Simulation summary

compound & symmetry & functional & Re ε$_{r}$ at 633 nm wavelength & dielectric loss factor ε″ at 633 nm wavelength \\
\hline
Ca2PdGa6 & P-3m1 & r2SCAN meta-GGA & -14 & 19 \\
Zr6SnSb & Amm2 & r2SCAN meta-GGA & 1.1 & 23 \\
Cu$_{4}$Ca$_{3}$Si$_{4}$ & Immm & r2SCAN meta-GGA & 4.5 & 9.3 \\
Y$_{8}$Si$_{3}$AsTe$_{3}$ & R-3m & r2SCAN+rVV10 & 5.6 & 12 \\